Simulation summary

formula  symmetry  case  functional  surface energy per unit area [J/m²]
RbCs₂AsTe₃  C2/c, #15  (113̄) slab  r²SCAN+rVV10  0.30
TaCdBa₂O₆  Fm3̄m, #225  (311) slab  r²SCAN+D3  1.13
Hf3Te4  P63/m  (11-20) surface  r²SCAN+rVV10  0.76
weberite-type TaLa₃O₇  Cmcm, #63  (110) slab  r2SCAN  1.01